Calculated properties

When a sheet of VReS4 (-2% biaxial strain in its plane) is calculated with LDA (VWN) (remark: doubtful), the average electron effective mass is 0.63 m_e.